Computed values

Compound; Space group; Case; Functional; Result
W3Ru; Fm-3m; on the lattice of Nb3Ru; r²SCAN; "mean nearest-neighbour (NN) spacing 2.784 Å; average nearest-neighbor distance at the 8-coordinate W site 2.784 Å"
BaAg2Al; R-3m; cell parameters taken from BaCu2Al; r²SCAN; "mean nearest-neighbour (NN) spacing 2.759 Å; average nearest-neighbor distance at the 6-coordinate Ag site 2.673 Å"
Mg2SrWO6; C2/m; cell parameters taken from Cd2SrWO6; r²SCAN; "mean nearest-neighbour (NN) spacing 2.024 Å; average nearest-neighbor distance at the 5-coordinate Mg site 2.154 Å"
hexagonal zinc telluride; P6_3mc; +3.6% [1-100]/[11-20] shear strain; r²SCAN; "mean nearest-neighbour (NN) spacing 2.635 Å; minimum first-shell coordination distance d_min of Zn 2.635 Å; maximum first-shell bond length around zinc 2.659 Å"
Cs2BaCaZnSe4; Cm; (010) in-plane biaxial strain of +3%, no out-of-plane cell relaxation; r²SCAN; "mean nearest-neighbour (NN) spacing 2.929 Å; minimum first-shell coordination distance d_min of Ca 2.783 Å; maximum first-shell bond length around calcium 2.814 Å"
W2VSi2Ge; Cmmm; cell parameters taken from Ti2VSi2Ge; r²SCAN; "mean nearest-neighbour (NN) spacing 2.542 Å; average nearest-neighbor distance at the 12-coordinate W site 2.771 Å"
Ir4GeSi; P4/mmm; on the lattice of Ni4GeSi; r²SCAN; "mean nearest-neighbour (NN) spacing 2.296 Å; average nearest-neighbor distance at the 9-coordinate Ir site 2.483 Å"
CsRbH2Br4; I422; on the lattice of CsRbH2Cl4; r²SCAN; "mean nearest-neighbour (NN) spacing 2.133 Å; mean first-shell distance at the Br site 1.687 Å"
Hf3ZrN2S2; P3m1; on the lattice of Hf3ZrC2S2; r²SCAN; "mean nearest-neighbour (NN) spacing 2.372 Å; average nearest-neighbor distance at the 6-coordinate N site 2.281 Å"
MgZr2Au3; P4/mmm; on the lattice of MgTi2Au3; r²SCAN; "mean nearest-neighbour (NN) spacing 2.811 Å; average nearest-neighbor distance at the 12-coordinate Zr site 2.950 Å"
K2AcScSe4; P2/m; on the lattice of K2AcYSe4; r²SCAN; "mean nearest-neighbour (NN) spacing 3.005 Å; average nearest-neighbor distance at the 6-coordinate Sc site 2.851 Å"
CsLiSnF6; P312; cell parameters taken from CsLiTiF6; r²SCAN; "mean nearest-neighbour (NN) spacing 2.079 Å; average nearest-neighbor distance at the 6-coordinate Sn site 1.971 Å"
K2LuGaO4; P2/m; cell parameters taken from K2LuInO4; r²SCAN; "mean nearest-neighbour (NN) spacing 2.309 Å; average nearest-neighbor distance at the 6-coordinate Ga site 2.150 Å"
GaScIn2N4; Cm; +2% biaxial strain in the (100) plane, other dimensions held; HSE06; "mean nearest-neighbour (NN) spacing 2.210 Å; minimum first-shell coordination distance d_min of N 2.145 Å; maximum first-shell bond length around nitrogen 2.468 Å"
AlPdAu6; I4/mmm; cell parameters taken from MgPdAu6; r²SCAN; "mean nearest-neighbour (NN) spacing 2.827 Å; average nearest-neighbor distance at the 12-coordinate Al site 2.827 Å"
Cu2SiS3; Cmc2_1; (001) in-plane biaxial strain of -3%, no out-of-plane cell relaxation; HSE06; "mean nearest-neighbour (NN) spacing 2.143 Å; minimum first-shell coordination distance d_min of Si 2.067 Å; maximum first-shell bond length around silicon 2.221 Å"